Compound & System & Functional & Remark & Result \\
\hline
H2O on Si(100)(2×1) with a single OH and a single H on each dimer, the OH groups aligned on one side of the row & coverage 0.85 per nm², intact & r2SCAN+rVV10 & - & surface deformation energy 0.09 eV; adsorbate strain energy (distortion/interaction analysis) 0.01 eV; interaction energy of adsorbate and substrate frozen in their adsorbed geometries -0.80 eV; nonlocal dispersion contribution to the adsorption energy -0.10 eV; ΔE_ZPE on adsorption 0.09 eV; highest adsorbate harmonic frequency 3819 cm^-1 \\
Ti(OMe)4 adsorbed on hydroxylated anatase TiO2(001), with 4.7 terminal OH per nm² & coverage 0.78 per nm², intact & r2SCAN+rVV10 & the real surface's reconstruction is left out & surface deformation energy 1.63 eV; adsorbate strain energy (distortion/interaction analysis) 1.34 eV; interaction energy of adsorbate and substrate frozen in their adsorbed geometries -5.31 eV; nonlocal dispersion contribution to the adsorption energy -0.74 eV \\
SiCl4 adsorbed on α-cristobalite SiO2(101) with 4.9 Cl per nm² & coverage 0.61 per nm², intact & r2SCAN+rVV10 & - & surface deformation energy 0.02 eV; adsorbate strain energy (distortion/interaction analysis) 0.00 eV; interaction energy of adsorbate and substrate frozen in their adsorbed geometries -0.34 eV; nonlocal dispersion contribution to the adsorption energy -0.29 eV; ΔE_ZPE on adsorption 0.01 eV; highest adsorbate harmonic frequency 613 cm^-1 \\
O2 adsorbate on a fluorinated α-Al2O3(0001) slab, 15.3 bridging F atoms/nm² & coverage 0.73 per nm², intact & r2SCAN+rVV10 & - & surface deformation energy 0.00 eV; adsorbate strain energy (distortion/interaction analysis) 0.00 eV; interaction energy of adsorbate and substrate frozen in their adsorbed geometries -0.11 eV; nonlocal dispersion contribution to the adsorption energy -0.08 eV; ΔE_ZPE on adsorption 0.01 eV; highest adsorbate harmonic frequency 1625 cm^-1 \\
SOCl2 on amorphous HfO2 with 6.7 OH/nm² & coverage 0.84 per nm², intact & r2SCAN+rVV10 & one small patch, and a learned potential made the glass; at best metastable, as a reacted form is lower in r2SCAN+rVV10 & surface deformation energy 0.13 eV; adsorbate strain energy (distortion/interaction analysis) 0.09 eV; interaction energy of adsorbate and substrate frozen in their adsorbed geometries -1.15 eV; nonlocal dispersion contribution to the adsorption energy -0.48 eV; ΔE_ZPE on adsorption 0.03 eV; highest adsorbate harmonic frequency 1207 cm^-1 \\
iPrOH adsorbed on TiN(111), with a full layer of O in the places of the next N, and H on one O in three & coverage 1.08 per nm², intact & r2SCAN+rVV10 & an idealized termination & surface deformation energy 0.11 eV; adsorbate strain energy (distortion/interaction analysis) 0.06 eV; interaction energy of adsorbate and substrate frozen in their adsorbed geometries -1.01 eV; nonlocal dispersion contribution to the adsorption energy -0.30 eV \\